{"formula": "an interstitial O2 molecule in amorphous InGaZnO4 of low density (4.75 g/cm³)", "case": "at a site beside a void where it rests at charge 0 as a triplet O2 molecule, with O bonded to no metal, and O bonded to no metal", "xc": "DD-PBE0", "remark": "a learned potential made the glass; not checked against measurements, and a related check on crystals missed; one site in one model; includes a lasting rearrangement of the glass", "transition level ε(2-/0) measured down from the CBM [eV]": 0.82, "transition level ε(2-/-) measured down from the CBM [eV]": 0.38}